We ran HISS on N on O's site in amorphous InGaZnO4 of low density (5.24 g/cm³) (at an O site originally bonded to Ga at 1.81 Å, Ga at 1.86 Å, Zn at 2.00 Å) (remark: a learned potential made the glass; not checked against measurements, and a related check on crystals missed; a single hole may be bound too weakly; one site in one model) and found that its transition level below conduction band (0/-1) is 0.31 eV and its transition level above valence band (0/-1) is 3.16 eV.

When cleavage through a sheet of interstitial H in the (0001) plane of Co (P63/mmc) (38.25 H per nm² or 2 per primitive cell of the plane, neutral cell, cut between atomic planes 1.98 Å apart) is calculated with DFT-PBEsol, the largest atomic magnetic moment (rigidly separated, far apart) is 1.65 μB.

When an O atom (bonded to 3 In and 1 Ga at 1.87 to 2.30 Å) in amorphous In-Ga oxide (In:Ga = 3:1) (defect-free, quenched sample 3) is calculated with DFT (r2SCAN) (remark: such values missed their lab check; a learned potential made the glass), the quadrupole coupling C_Q of ¹⁷O is -2.47 MHz and the field-gradient asymmetry η is 0.68.

We ran hybrid DFT (HSE06) on free-standing single layer of 1T-ZrS₂ with one adsorbed gold atom (remark: such sites, shapes and spins missed their lab check) and found that its net spin moment (charge +1) is 0.0 μB, its distance from the Au atom to its nearest neighbour, S (charge +1) is 2.27 Å, its height of the Au atom above the sheet's outer atomic plane (charge +1) is 0.72 Å, its Bader charge of the Au atom (charge +1) is 0.09 e, its net spin moment (charge -1) is 0.0 μB and its distance from the Au atom to its nearest neighbour, S (charge -1) is 2.44 Å.

We ran PBE0-D3(BJ)/SMD//B3LYP-D4 on the aqueous cleavage of the Si-O bond of Si(CH(CH3)2)(OH)2-OSiH3 (a cluster model of a low-k film or a silane's monolayer) by F⁻ (3 further explicit waters, etchant at 1 mol/L, associative path) (remark: this method missed its lab check; the change with temperature is unreliable) and found that its log10 of the Eyring rate per bond in s⁻¹ (80 °C, 1 mol/L of etchant) is -0.3.

When a full inhibitor layer of butylamine (bound by BuNH2 + OH* → C4H10N* + H2O) on amorphous SiO₂ with 4.1 OH per 100 Å² of surface (1.45 nm² cell, 3.4 molecules per nm²) is calculated with optB88-vdW//r2SCAN+rVV10 (remark: r2SCAN+rVV10 missed its lab check on layers' densities and losses; one patch of a glass that a learned potential made; the full layer is unfavourable at 200 °C and 100 Pa; the slab has a lower form; this layer may not form), the mean reaction energy per molecule is 0.02 eV and the reaction energy of putting back the most weakly held molecule is 0.16 eV.

When the reaction Rh(acac)(CO)2(g) + 27/2 O3(g) → Rh(s) + 7 CO2(g) + 27/2 O2(g) + 7/2 H2O(g) (acac: acetylacetonate) is calculated with RPBE//rev-vdW-DF2 (remark: this method missed its lab check, putting depositions too far uphill), the electronic reaction energy is -48.12 eV, the reaction free energy with each gas at 1 bar (200 °C) is -54.23 eV, the reaction free energy with each gas at 1 bar (300 °C) is -55.54 eV and the reaction free energy with each gas at 1 bar (400 °C) is -56.83 eV.

We ran rev-vdW-DF2 on surface-bound Co(CH₃C(O)CHC(CH₂)O) on CoSi (100), Co/Si-terminated and found that its net Bader charge on the adsorbate is -0.98 e, its work function change on adsorption (one adsorbate per 1.17 nm²) is -0.37 eV and its highest harmonic wavenumber of the adsorbate is 3063 cm-1.